DFT results

MgMnIn4Se8 (R3m), at 600 K by r²SCAN+rVV10 → intragranular κ_lat along the a axis (grain size 100 nm) 1.0 W m⁻¹ K⁻¹, b-axis κ_ph within one 100 nm crystallite 1.0 W m⁻¹ K⁻¹, κ_L along c in a single 100 nm grain 0.99 W m⁻¹ K⁻¹
Ba2FeS3 (Pnma), at 600 K by r²SCAN+rVV10 → intragranular κ_lat along the a axis (grain size 100 nm) 0.99 W m⁻¹ K⁻¹, b-axis κ_ph within one 100 nm crystallite 1.3 W m⁻¹ K⁻¹, κ_L along c in a single 100 nm grain 0.87 W m⁻¹ K⁻¹
DyAlO3 perovskite, 300 K by r²SCAN → intragranular κ_lat along the a axis (grain size 100 nm) 5.5 W m⁻¹ K⁻¹, b-axis κ_ph within one 100 nm crystallite 6.8 W m⁻¹ K⁻¹, κ_L along c in a single 100 nm grain 6.3 W m⁻¹ K⁻¹
trigonal Dy2O2S (P-3m1), 300 K by r²SCAN → intragranular κ_lat along the a axis (grain size 100 nm) 11 W m⁻¹ K⁻¹, b-axis κ_ph within one 100 nm crystallite 11 W m⁻¹ K⁻¹, κ_L along c in a single 100 nm grain 5.1 W m⁻¹ K⁻¹
melilite-type Ba2MgGe2O7, 600 K by r²SCAN → intragranular κ_lat along the a axis (grain size 100 nm) 1.4 W m⁻¹ K⁻¹, b-axis κ_ph within one 100 nm crystallite 1.4 W m⁻¹ K⁻¹, κ_L along c in a single 100 nm grain 1.1 W m⁻¹ K⁻¹
olivine-type CaYGaO4, 300 K by r²SCAN → intragranular κ_lat along the a axis (grain size 100 nm) 4.5 W m⁻¹ K⁻¹, b-axis κ_ph within one 100 nm crystallite 7.0 W m⁻¹ K⁻¹, κ_L along c in a single 100 nm grain 5.5 W m⁻¹ K⁻¹
monoclinic TaS3 (C2/m), 300 K by r²SCAN+rVV10 (remark: metallic, and in good metals electrons carry most of the heat; the lattice part leaves out scattering by electrons, so may be too high) → intragranular κ_lat along the a axis (grain size 100 nm) 0.63 W m⁻¹ K⁻¹, b-axis κ_ph within one 100 nm crystallite 12 W m⁻¹ K⁻¹, κ_L along c in a single 100 nm grain 1.7 W m⁻¹ K⁻¹
orthorhombic Lu5Y3O12 (I212121), 600 K by r²SCAN → intragranular κ_lat along the a axis (grain size 100 nm) 3.4 W m⁻¹ K⁻¹, b-axis κ_ph within one 100 nm crystallite 3.3 W m⁻¹ K⁻¹, κ_L along c in a single 100 nm grain 3.2 W m⁻¹ K⁻¹
monoclinic MgBeSe2 (Cm), 600 K by r²SCAN → intragranular κ_lat along the a axis (grain size 100 nm) 4.5 W m⁻¹ K⁻¹, b-axis κ_ph within one 100 nm crystallite 6.5 W m⁻¹ K⁻¹, κ_L along c in a single 100 nm grain 4.6 W m⁻¹ K⁻¹
trigonal CaMnTeO6 (P312), 300 K by r²SCAN+U → intragranular κ_lat along the a axis (grain size 100 nm) 10 W m⁻¹ K⁻¹, b-axis κ_ph within one 100 nm crystallite 10 W m⁻¹ K⁻¹, κ_L along c in a single 100 nm grain 4.0 W m⁻¹ K⁻¹
orthorhombic PdPS (Pbcn), 300 K by r²SCAN+rVV10 → intragranular κ_lat along the a axis (grain size 100 nm) 1.2 W m⁻¹ K⁻¹, b-axis κ_ph within one 100 nm crystallite 12 W m⁻¹ K⁻¹, κ_L along c in a single 100 nm grain 15 W m⁻¹ K⁻¹
SrNi2F8 (C2), at 300 K by r²SCAN+U → intragranular κ_lat along the a axis (grain size 100 nm) 1.4 W m⁻¹ K⁻¹, b-axis κ_ph within one 100 nm crystallite 1.9 W m⁻¹ K⁻¹, κ_L along c in a single 100 nm grain 2.3 W m⁻¹ K⁻¹
monoclinic Ba2Ni3O8 (C2/m), 300 K by r²SCAN+U → intragranular κ_lat along the a axis (grain size 100 nm) 4.2 W m⁻¹ K⁻¹, b-axis κ_ph within one 100 nm crystallite 5.9 W m⁻¹ K⁻¹, κ_L along c in a single 100 nm grain 7.2 W m⁻¹ K⁻¹
ScCrTeO6 (P-31c), at 600 K by r²SCAN+U → intragranular κ_lat along the a axis (grain size 100 nm) 5.2 W m⁻¹ K⁻¹, b-axis κ_ph within one 100 nm crystallite 5.2 W m⁻¹ K⁻¹, κ_L along c in a single 100 nm grain 3.8 W m⁻¹ K⁻¹
hexagonal LaInO3 (P63cm), 600 K by r²SCAN → intragranular κ_lat along the a axis (grain size 100 nm) 3.3 W m⁻¹ K⁻¹, b-axis κ_ph within one 100 nm crystallite 3.3 W m⁻¹ K⁻¹, κ_L along c in a single 100 nm grain 3.5 W m⁻¹ K⁻¹
orthorhombic Ga5P3Se2S (Pmm2), 300 K by r²SCAN → intragranular κ_lat along the a axis (grain size 100 nm) 12 W m⁻¹ K⁻¹, b-axis κ_ph within one 100 nm crystallite 4.6 W m⁻¹ K⁻¹, κ_L along c in a single 100 nm grain 5.5 W m⁻¹ K⁻¹
orthorhombic In2TiO5 (Cmcm), 300 K by r²SCAN → intragranular κ_lat along the a axis (grain size 100 nm) 3.8 W m⁻¹ K⁻¹, b-axis κ_ph within one 100 nm crystallite 2.6 W m⁻¹ K⁻¹, κ_L along c in a single 100 nm grain 4.0 W m⁻¹ K⁻¹
monoclinic Al2Si2O7 (C2/c), 300 K by r²SCAN → intragranular κ_lat along the a axis (grain size 100 nm) 10 W m⁻¹ K⁻¹, b-axis κ_ph within one 100 nm crystallite 10 W m⁻¹ K⁻¹, κ_L along c in a single 100 nm grain 11 W m⁻¹ K⁻¹
rhombohedral Sr3LaRhO6 (R-3c), 300 K by r²SCAN → intragranular κ_lat along the a axis (grain size 100 nm) 2.3 W m⁻¹ K⁻¹, b-axis κ_ph within one 100 nm crystallite 2.3 W m⁻¹ K⁻¹, κ_L along c in a single 100 nm grain 3.6 W m⁻¹ K⁻¹
monoclinic As2Te5 (C2/m), 300 K by r²SCAN+rVV10 (remark: metallic, and in good metals electrons carry most of the heat; the lattice part leaves out scattering by electrons, so may be too high) → intragranular κ_lat along the a axis (grain size 100 nm) 0.61 W m⁻¹ K⁻¹, b-axis κ_ph within one 100 nm crystallite 2.4 W m⁻¹ K⁻¹, κ_L along c in a single 100 nm grain 0.60 W m⁻¹ K⁻¹
orthorhombic CaAlSiO4(OH) (P212121), 300 K by r²SCAN → intragranular κ_lat along the a axis (grain size 100 nm) 5.6 W m⁻¹ K⁻¹, b-axis κ_ph within one 100 nm crystallite 4.6 W m⁻¹ K⁻¹, κ_L along c in a single 100 nm grain 6.3 W m⁻¹ K⁻¹
orthorhombic AgSb5O13 (Cmcm), 600 K by r²SCAN → intragranular κ_lat along the a axis (grain size 100 nm) 2.3 W m⁻¹ K⁻¹, b-axis κ_ph within one 100 nm crystallite 1.8 W m⁻¹ K⁻¹, κ_L along c in a single 100 nm grain 1.3 W m⁻¹ K⁻¹
HgCd4Se5 (R3m), at 300 K by r²SCAN+rVV10 → intragranular κ_lat along the a axis (grain size 100 nm) 1.3 W m⁻¹ K⁻¹, b-axis κ_ph within one 100 nm crystallite 1.3 W m⁻¹ K⁻¹, κ_L along c in a single 100 nm grain 0.60 W m⁻¹ K⁻¹
monoclinic InAl2Sb3 (Cc), 600 K by r²SCAN+rVV10 → intragranular κ_lat along the a axis (grain size 100 nm) 2.9 W m⁻¹ K⁻¹, b-axis κ_ph within one 100 nm crystallite 2.5 W m⁻¹ K⁻¹, κ_L along c in a single 100 nm grain 2.8 W m⁻¹ K⁻¹
Ba2OTe (P4/nmm), at 600 K by r²SCAN+rVV10 → intragranular κ_lat along the a axis (grain size 100 nm) 1.5 W m⁻¹ K⁻¹, b-axis κ_ph within one 100 nm crystallite 1.5 W m⁻¹ K⁻¹, κ_L along c in a single 100 nm grain 0.70 W m⁻¹ K⁻¹
SmSnF7 (P21/c), at 600 K by r²SCAN → intragranular κ_lat along the a axis (grain size 100 nm) 1.2 W m⁻¹ K⁻¹, b-axis κ_ph within one 100 nm crystallite 1.2 W m⁻¹ K⁻¹, κ_L along c in a single 100 nm grain 1.3 W m⁻¹ K⁻¹
monoclinic AgTeO4 (P21/c), 600 K by r²SCAN → intragranular κ_lat along the a axis (grain size 100 nm) 2.8 W m⁻¹ K⁻¹, b-axis κ_ph within one 100 nm crystallite 4.5 W m⁻¹ K⁻¹, κ_L along c in a single 100 nm grain 6.3 W m⁻¹ K⁻¹
rhombohedral ordered Ga0.5Al0.5BO3 (R-3), 300 K by r²SCAN → intragranular κ_lat along the a axis (grain size 100 nm) 14 W m⁻¹ K⁻¹, b-axis κ_ph within one 100 nm crystallite 14 W m⁻¹ K⁻¹, κ_L along c in a single 100 nm grain 11 W m⁻¹ K⁻¹
monoclinic RbKAgF6 (Cm), 300 K by r²SCAN → intragranular κ_lat along the a axis (grain size 100 nm) 0.84 W m⁻¹ K⁻¹, b-axis κ_ph within one 100 nm crystallite 0.90 W m⁻¹ K⁻¹, κ_L along c in a single 100 nm grain 0.64 W m⁻¹ K⁻¹
MnCr(PO4)2 (P21/m), at 300 K by r²SCAN+U → intragranular κ_lat along the a axis (grain size 100 nm) 6.1 W m⁻¹ K⁻¹, b-axis κ_ph within one 100 nm crystallite 6.4 W m⁻¹ K⁻¹, κ_L along c in a single 100 nm grain 5.5 W m⁻¹ K⁻¹
monoclinic BaP3 (C2/m), 600 K by r²SCAN → intragranular κ_lat along the a axis (grain size 100 nm) 1.6 W m⁻¹ K⁻¹, b-axis κ_ph within one 100 nm crystallite 1.1 W m⁻¹ K⁻¹, κ_L along c in a single 100 nm grain 0.85 W m⁻¹ K⁻¹
tetragonal Fe3VSe4 (P-4), 600 K by r²SCAN → intragranular κ_lat along the a axis (grain size 100 nm) 1.6 W m⁻¹ K⁻¹, b-axis κ_ph within one 100 nm crystallite 1.6 W m⁻¹ K⁻¹, κ_L along c in a single 100 nm grain 1.7 W m⁻¹ K⁻¹